Simulation summary

Task: estimate the r2SCAN result for UNa₂O₄ in Pbam.
Answer: rms vibrational amplitude of Na in the a direction at 298 K 0.103 angstrom, rms displacement of Na along the b axis at 298 K 0.124 angstrom, rms thermal displacement of Na atoms parallel to c at 298 K 0.116 angstrom, rms vibrational amplitude of U in the a direction at 298 K 0.082 angstrom, rms displacement of U along the b axis at 298 K 0.080 angstrom and rms thermal displacement of U atoms parallel to c at 298 K 0.053 angstrom

Task: estimate the r2SCAN result for CaTcO3 in Pnma.
Answer: rms vibrational amplitude of O in the a direction at 298 K 0.077 angstrom, rms displacement of O along the b axis at 298 K 0.079 angstrom and rms thermal displacement of O atoms parallel to c at 298 K 0.077 angstrom

Q: What does r2SCAN give for ScYS₃ in Pnma?
A: The rms vibrational amplitude of Y in the a direction at 298 K is 0.080 angstrom, the rms displacement of Y along the b axis at 298 K is 0.123 angstrom, the rms thermal displacement of Y atoms parallel to c at 298 K is 0.099 angstrom, the rms vibrational amplitude of Sc in the a direction at 298 K is 0.082 angstrom, the rms displacement of Sc along the b axis at 298 K is 0.087 angstrom and the rms thermal displacement of Sc atoms parallel to c at 298 K is 0.091 angstrom.

Task: estimate the r2SCAN+rVV10 result for Al2SbAs in I-42d.
Answer: rms thermal displacement of Al atoms parallel to c at 298 K 0.097 angstrom, rms displacement of Al perpendicular to c at 298 K 0.098 angstrom, rms thermal displacement of Sb atoms parallel to c at 298 K 0.093 angstrom, rms displacement of Sb perpendicular to c at 298 K 0.091 angstrom, rms thermal displacement of As atoms parallel to c at 298 K 0.088 angstrom and rms displacement of As perpendicular to c at 298 K 0.091 angstrom

Task: estimate the r2SCAN+U result for IrNiTeO₆ in P3̄1c.
Answer: rms thermal displacement of Ni atoms parallel to c at 298 K 0.075 angstrom, rms displacement of Ni perpendicular to c at 298 K 0.069 angstrom, rms thermal displacement of Ir atoms parallel to c at 298 K 0.060 angstrom, rms displacement of Ir perpendicular to c at 298 K 0.053 angstrom, rms thermal displacement of Te atoms parallel to c at 298 K 0.062 angstrom and rms displacement of Te perpendicular to c at 298 K 0.057 angstrom

Task: estimate the r2SCAN result for ordered Mg₀.₅Zn₀.₅SiP₂ in I4̄.
Answer: rms thermal displacement of P atoms parallel to c at 298 K 0.085 angstrom and rms displacement of P perpendicular to c at 298 K 0.082 angstrom

Q: What does r2SCAN give for Sr2Pd3O8 in C2/m?
A: The rms vibrational amplitude of Sr in the a direction at 298 K is 0.081 angstrom, the rms displacement of Sr along the b axis at 298 K is 0.083 angstrom, the rms thermal displacement of Sr atoms parallel to c at 298 K is 0.084 angstrom, the rms vibrational amplitude of Pd in the a direction at 298 K is 0.072 angstrom, the rms displacement of Pd along the b axis at 298 K is 0.063 angstrom and the rms thermal displacement of Pd atoms parallel to c at 298 K is 0.062 angstrom.

Q: What does r2SCAN give for GaPdSc in Pnma?
A: The rms vibrational amplitude of Sc in the a direction at 298 K is 0.084 angstrom, the rms displacement of Sc along the b axis at 298 K is 0.103 angstrom, the rms thermal displacement of Sc atoms parallel to c at 298 K is 0.101 angstrom, the rms vibrational amplitude of Pd in the a direction at 298 K is 0.124 angstrom, the rms displacement of Pd along the b axis at 298 K is 0.080 angstrom and the rms thermal displacement of Pd atoms parallel to c at 298 K is 0.084 angstrom.

Task: estimate the r2SCAN+rVV10 result for VS₃ in P2₁/m.
Answer: rms vibrational amplitude of V in the a direction at 298 K 0.082 angstrom, rms displacement of V along the b axis at 298 K 0.078 angstrom, rms thermal displacement of V atoms parallel to c at 298 K 0.075 angstrom, rms vibrational amplitude of S in the a direction at 298 K 0.088 angstrom, rms displacement of S along the b axis at 298 K 0.094 angstrom and rms thermal displacement of S atoms parallel to c at 298 K 0.105 angstrom

Task: estimate the r2SCAN result for IrP₂ in P2₁/c.
Answer: rms vibrational amplitude of Ir in the a direction at 298 K 0.045 angstrom, rms displacement of Ir along the b axis at 298 K 0.044 angstrom, rms thermal displacement of Ir atoms parallel to c at 298 K 0.044 angstrom, rms vibrational amplitude of P in the a direction at 298 K 0.055 angstrom, rms displacement of P along the b axis at 298 K 0.053 angstrom and rms thermal displacement of P atoms parallel to c at 298 K 0.054 angstrom

Q: What does r2SCAN give for BiLu₃O₃ in C2/m?
A: The rms vibrational amplitude of O in the a direction at 298 K is 0.087 angstrom, the rms displacement of O along the b axis at 298 K is 0.080 angstrom and the rms thermal displacement of O atoms parallel to c at 298 K is 0.112 angstrom.

Q: What does r2SCAN give for double perovskite BiLaSr₂O₆?
A: The rms vibrational amplitude of Sr in the a direction at 298 K is 0.094 angstrom, the rms displacement of Sr along the b axis at 298 K is 0.088 angstrom, the rms thermal displacement of Sr atoms parallel to c at 298 K is 0.098 angstrom, the rms vibrational amplitude of La in the a direction at 298 K is 0.076 angstrom, the rms displacement of La along the b axis at 298 K is 0.072 angstrom and the rms thermal displacement of La atoms parallel to c at 298 K is 0.079 angstrom.

Task: estimate the r2SCAN result for WLuO₄Cl in P1̄.
Answer: rms vibrational amplitude of Lu in the a direction at 298 K 0.079 angstrom, rms displacement of Lu along the b axis at 298 K 0.078 angstrom, rms thermal displacement of Lu atoms parallel to c at 298 K 0.086 angstrom, rms vibrational amplitude of W in the a direction at 298 K 0.080 angstrom, rms displacement of W along the b axis at 298 K 0.072 angstrom and rms thermal displacement of W atoms parallel to c at 298 K 0.082 angstrom

Q: What does r2SCAN+U give for FeYSr₃O₆ in R3̄c?
A: The rms thermal displacement of O atoms parallel to c at 298 K is 0.077 angstrom and the rms displacement of O perpendicular to c at 298 K is 0.087 angstrom.

Q: What does r2SCAN give for V₃B₂ in P4/mbm?
A: The rms thermal displacement of V atoms parallel to c at 298 K is 0.047 angstrom, the rms displacement of V perpendicular to c at 298 K is 0.047 angstrom, the rms thermal displacement of B atoms parallel to c at 298 K is 0.062 angstrom and the rms displacement of B perpendicular to c at 298 K is 0.059 angstrom.

Task: estimate the r2SCAN result for Zn3Ta2O8 in C2/c.
Answer: rms vibrational amplitude of O in the a direction at 298 K 0.086 angstrom, rms displacement of O along the b axis at 298 K 0.088 angstrom and rms thermal displacement of O atoms parallel to c at 298 K 0.089 angstrom

Q: What does r2SCAN give for orthorhombic Mo₂C?
A: The rms vibrational amplitude of Mo in the a direction at 298 K is 0.056 angstrom, the rms displacement of Mo along the b axis at 298 K is 0.057 angstrom, the rms thermal displacement of Mo atoms parallel to c at 298 K is 0.054 angstrom, the rms vibrational amplitude of C in the a direction at 298 K is 0.067 angstrom, the rms displacement of C along the b axis at 298 K is 0.060 angstrom and the rms thermal displacement of C atoms parallel to c at 298 K is 0.060 angstrom.

Task: estimate the r2SCAN result for VHfP in Pnma.
Answer: rms vibrational amplitude of Hf in the a direction at 298 K 0.055 angstrom, rms displacement of Hf along the b axis at 298 K 0.053 angstrom, rms thermal displacement of Hf atoms parallel to c at 298 K 0.054 angstrom, rms vibrational amplitude of V in the a direction at 298 K 0.055 angstrom, rms displacement of V along the b axis at 298 K 0.062 angstrom and rms thermal displacement of V atoms parallel to c at 298 K 0.052 angstrom

Q: What does r2SCAN give for Cs2TiOF4 in Cmcm?
A: The rms vibrational amplitude of Cs in the a direction at 298 K is 0.140 angstrom, the rms displacement of Cs along the b axis at 298 K is 0.157 angstrom, the rms thermal displacement of Cs atoms parallel to c at 298 K is 0.149 angstrom, the rms vibrational amplitude of Ti in the a direction at 298 K is 0.115 angstrom, the rms displacement of Ti along the b axis at 298 K is 0.130 angstrom and the rms thermal displacement of Ti atoms parallel to c at 298 K is 0.127 angstrom.

Task: estimate the r2SCAN+U result for monoclinic MnLi₂O₃.
Answer: rms vibrational amplitude of Li in the a direction at 298 K 0.114 angstrom, rms displacement of Li along the b axis at 298 K 0.108 angstrom, rms thermal displacement of Li atoms parallel to c at 298 K 0.109 angstrom, rms vibrational amplitude of Mn in the a direction at 298 K 0.052 angstrom, rms displacement of Mn along the b axis at 298 K 0.052 angstrom and rms thermal displacement of Mn atoms parallel to c at 298 K 0.056 angstrom

Task: estimate the r2SCAN result for ordered Ge₀.₁₂₅Si₀.₈₇₅O₂ in P3₁21.
Answer: rms thermal displacement of Ge atoms parallel to c at 298 K 0.075 angstrom, rms displacement of Ge perpendicular to c at 298 K 0.079 angstrom, rms thermal displacement of Si atoms parallel to c at 298 K 0.073 angstrom, rms displacement of Si perpendicular to c at 298 K 0.077 angstrom, rms thermal displacement of O atoms parallel to c at 298 K 0.104 angstrom and rms displacement of O perpendicular to c at 298 K 0.107 angstrom

Task: estimate the r2SCAN result for RuRhCaO₆ in P3̄1c.
Answer: rms thermal displacement of O atoms parallel to c at 298 K 0.103 angstrom and rms displacement of O perpendicular to c at 298 K 0.091 angstrom

Task: estimate the r2SCAN result for CaB₂O₄(II).
Answer: rms vibrational amplitude of O in the a direction at 298 K 0.085 angstrom, rms displacement of O along the b axis at 298 K 0.098 angstrom and rms thermal displacement of O atoms parallel to c at 298 K 0.068 angstrom

Task: estimate the r2SCAN result for BaPr2Sc2O7 in P42/mnm.
Answer: rms thermal displacement of Ba atoms parallel to c at 298 K 0.079 angstrom, rms displacement of Ba perpendicular to c at 298 K 0.086 angstrom, rms thermal displacement of Pr atoms parallel to c at 298 K 0.060 angstrom, rms displacement of Pr perpendicular to c at 298 K 0.069 angstrom, rms thermal displacement of Sc atoms parallel to c at 298 K 0.071 angstrom and rms displacement of Sc perpendicular to c at 298 K 0.058 angstrom

Task: estimate the r2SCAN result for ZnSrOTe in P6₃mc.
Answer: rms thermal displacement of Te atoms parallel to c at 298 K 0.098 angstrom and rms displacement of Te perpendicular to c at 298 K 0.100 angstrom

Task: estimate the r2SCAN+U result for CdCo(AsO4)(OH) in Pnma.
Answer: rms vibrational amplitude of Cd in the a direction at 298 K 0.119 angstrom, rms displacement of Cd along the b axis at 298 K 0.178 angstrom, rms thermal displacement of Cd atoms parallel to c at 298 K 0.077 angstrom, rms vibrational amplitude of Co in the a direction at 298 K 0.084 angstrom, rms displacement of Co along the b axis at 298 K 0.075 angstrom and rms thermal displacement of Co atoms parallel to c at 298 K 0.084 angstrom

Q: What does r2SCAN give for BiCuOSe in P4/nmm?
A: The rms thermal displacement of Bi atoms parallel to c at 298 K is 0.100 angstrom, the rms displacement of Bi perpendicular to c at 298 K is 0.100 angstrom, the rms thermal displacement of Cu atoms parallel to c at 298 K is 0.133 angstrom, the rms displacement of Cu perpendicular to c at 298 K is 0.150 angstrom, the rms thermal displacement of O atoms parallel to c at 298 K is 0.100 angstrom and the rms displacement of O perpendicular to c at 298 K is 0.087 angstrom.

Task: estimate the r2SCAN result for UZnSr₂O₆ in P2₁/c.
Answer: rms vibrational amplitude of Sr in the a direction at 298 K 0.090 angstrom, rms displacement of Sr along the b axis at 298 K 0.094 angstrom, rms thermal displacement of Sr atoms parallel to c at 298 K 0.089 angstrom, rms vibrational amplitude of Zn in the a direction at 298 K 0.082 angstrom, rms displacement of Zn along the b axis at 298 K 0.081 angstrom and rms thermal displacement of Zn atoms parallel to c at 298 K 0.079 angstrom

Task: estimate the r2SCAN result for Ga₂InBiS₆ in C2/c.
Answer: rms vibrational amplitude of Ga in the a direction at 298 K 0.098 angstrom, rms displacement of Ga along the b axis at 298 K 0.106 angstrom, rms thermal displacement of Ga atoms parallel to c at 298 K 0.097 angstrom, rms vibrational amplitude of S in the a direction at 298 K 0.127 angstrom, rms displacement of S along the b axis at 298 K 0.116 angstrom and rms thermal displacement of S atoms parallel to c at 298 K 0.105 angstrom

Task: estimate the r2SCAN result for Ag₂ZnC₂O₆ in R3̄.
Answer: rms thermal displacement of O atoms parallel to c at 298 K 0.152 angstrom and rms displacement of O perpendicular to c at 298 K 0.112 angstrom

Task: estimate the r2SCAN result for BaGe in Cmcm.
Answer: rms vibrational amplitude of Ba in the a direction at 298 K 0.107 angstrom, rms displacement of Ba along the b axis at 298 K 0.114 angstrom, rms thermal displacement of Ba atoms parallel to c at 298 K 0.108 angstrom, rms vibrational amplitude of Ge in the a direction at 298 K 0.113 angstrom, rms displacement of Ge along the b axis at 298 K 0.112 angstrom and rms thermal displacement of Ge atoms parallel to c at 298 K 0.103 angstrom

Task: estimate the r2SCAN result for MoYN₃ in Pmc2₁.
Answer: rms vibrational amplitude of Y in the a direction at 298 K 0.066 angstrom, rms displacement of Y along the b axis at 298 K 0.071 angstrom, rms thermal displacement of Y atoms parallel to c at 298 K 0.073 angstrom, rms vibrational amplitude of Mo in the a direction at 298 K 0.052 angstrom, rms displacement of Mo along the b axis at 298 K 0.056 angstrom and rms thermal displacement of Mo atoms parallel to c at 298 K 0.075 angstrom